Mg2SnGeP4 in I-4, temperature: 300, mass of: Mg, mass: 112.4 by Boltzmann equation in r²SCAN, with Mg's mass set to 112.4 → relative coherence contribution to the lattice thermal conductivity at 300 K (BTE, r2SCAN, one element's mass changed) 0.30 %, relative weight of four-phonon processes in the scattering of heat-conducting phonons at 300 K after changing the mass of one atomic species (r2SCAN Boltzmann transport) 9.8 %, phonon mean free path at 50% cumulative lattice thermal conductivity at 300 K (BTE, r2SCAN, one element's mass changed) 376.4 nm, lattice thermal conductivity along the a axis at 300 K from the Boltzmann transport equation in r2SCAN with the atomic mass of one element changed 18.87 W m-1 K-1, r2SCAN lattice thermal conductivity κ_lat in the b direction at 300 K from the Boltzmann transport equation with one element's mass altered 18.87 W m-1 K-1, r²SCAN Boltzmann transport lattice thermal conductivity κ_lat along c at 300 K with an artificial mass for one element 18.92 W m-1 K-1
ordered SrSe0.5S0.5 in R-3m by derived from AMSET without the carriers' screening of phonons (r²SCAN's bands fitted to HSE06's, with spin-orbit coupling), and from the phonons' Boltzmann equation (r²SCAN) → figure of merit zT at 600 K and optimal hole doping, with κ_l scaled from its 300 K value 0.053
Ni4Ta2O9 in P-3c1 by r²SCAN+U → shear elastic modulus 77 GPa, Young's modulus 204 GPa
Y3GaN2 in P63/mmc, (10-11) surface by r2SCAN meta-GGA → surface energy 1.26 J m⁻²
YInSe3 in Pnma by r2SCAN meta-GGA → electronic contribution to the dielectric constant 9.91
1T-HfTe2 in P-3m1 by r²SCAN+D4, with independent particles → k (film, λ = 365 nm) 0.84, index of refraction of the film at 365 nm 2.66
La3CuSnSe7 in P63 by r²SCAN+rVV10 → shear elastic modulus 27 GPa, Young's modulus 70 GPa
BaCa2O3 in P-3m1 by r2SCAN meta-GGA → maximum directional lattice thermal conductivity at 300 K from the Boltzmann transport equation with r2SCAN 4.32 W m-1 K-1
ordered Sr0.25Ca0.75O in Pm-3m by HSE06 hybrid DFT → net spin moment 0.00 μB/atom
SrAg2SiSe4 in I222 by r²SCAN+rVV10 → theoretical band-gap energy 0.50 eV
Ca2GeO4 in P-3m1 by HSE06 hybrid DFT → theoretical band-gap energy 4.94 eV
Ca2Er3Te6 in C2/m by r²SCAN+rVV10 → ΔH_f -1.73 eV/atom